Compound & Symmetry & System & Functional & Result \\
\hline
MnHfN2 & I41/amd & - & HSE & calculated electronic band gap 0.00 eV \\
TiIn2Ge & P63/mmc & - & r²SCAN & net magnetization 0.36 μ_B/atom \\
MnCo2B & Amm2 & (013) surface & r²SCAN & surface formation energy 1.95 J m-2 \\
Sn₂SiO₄ & I4₁/amd & - & r2SCAN+rVV10 & formation enthalpy -1.89 eV atom⁻¹ \\
MnFeCo intermetallic & Cmcm & (100) surface & r²SCAN & workfunction 4.70 eV \\
Be3SiB2 & Pnma & - & HSE & calculated minimum direct band gap 0.22 eV \\
silver manganese indium telluride AgMn₂InTe₄ & I4̄2m & - & r2SCAN+rVV10 & modulus of rigidity 12 GPa; modulus of elasticity in tension 34 GPa \\
GeTeSe₄ & P2₁/m & - & r2SCAN+rVV10 & crystal density 5.25 g/cm^3; formation energy with respect to competing phases 43 meV per atom; cohesive energy 3.01 eV atom⁻¹ \\